Simulation summary

At the r²SCAN level, Sc4Sb3Se [Cmmm] (-0.5% biaxial strain in the (001) plane) shows a distance from Se to its farthest first-shell neighbor of 2.862 Å and a relative change in the (001) interplanar spacing of 0.356 %.
According to r²SCAN, Al2 Se3 [Pna2_1] has a distance from Se to its farthest first-shell neighbor of 3.252 Å.